Computed values

compound, case, method, remark, "core-level Si 2p binding energy (from the Fermi level, calibrated to one measured line) [eV]"
amorphous Al2O3 sandwiched between Mo(110) electrodes with 6.2 additional O atoms/nm², added Si atom (bonded to 8 Mo at 2.50 to 2.96 Å; 0.3 Å into the electrode from the electrode's outer plane) at Si on Mo's site (0.3 Å into the electrode from the electrode's outer plane) in a stack, PBEsol ΔSCF on r2SCAN geometries, "atoms' shifts narrowly missed their lab check; one small model of the interface; the stack has a lower, rebuilt form", 99.37